Calculated properties

[r²SCAN] SnRhNiMn (#216), (110)-oriented surface: workfunction = 4.49 eV
[the RPA on formation and cohesion (on r²SCAN's orbitals)] Zn2Ti Laves phase (remark: from hcp Ti): RPA formation energy = -0.15 eV/atom
[GGA-PBEsol] Ga6Cr2Zr3 (#59): largest atom-resolved magnetic moment = 0.97 μ_B, μ_0M_s = 0.00 T, unsigned degree of spin polarisation at EF = 0.00 %, FM stabilisation energy against the most favourable competing order = -6 meV per magnetic atom
[r²SCAN] IrRu (#187): modulus of rigidity (G) = 176 GPa, Young's modulus E = 455 GPa
[r²SCAN+rVV10] CoPrGe2 (#63): atomic volume = 18.6 Å³/atom
[r²SCAN] NbTi2C3 (#62), (203)-oriented surface: surface energy per unit area = 1.63 J/m²
[r²SCAN] Cu6CaAs4 (#139): E_form = -0.26 eV/atom
[r²SCAN] Sc2Co (I4/mcm): crystallographic density Dx = 4.39 g/cm3, energy relative to the most stable decomposition products = 65 meV per atom, cohesive energy Ec = 4.38 eV/atom, electronic density of states at the Fermi level N(EF) = 0.97 per eV per atom
[a photovoltaic cell's simulation (drift-diffusion, with HSE06's gap and AMSET on r²SCAN's bands)] Be2ZnTe3 (#44), light: lamp, lifetime: 1, gap: HSE06, bands: semilocal: light-to-electricity conversion efficiency under the lamp = 0.256 %, Voc under lamp light = 1.15 V, Jsc/Pin under the lamp = 3 mA/W, FF under lamp light = 75 %
[r²SCAN] Pt2Rh2Re (#139): modulus of rigidity (G) = 124 GPa, Young's modulus E = 327 GPa
[r²SCAN] Pt3Sm2Ge5 (#72), (021)-oriented surface: surface energy per unit area = 1.03 J/m²
[r²SCAN] YBiB2O6 (#148): bulk modulus K = 139 GPa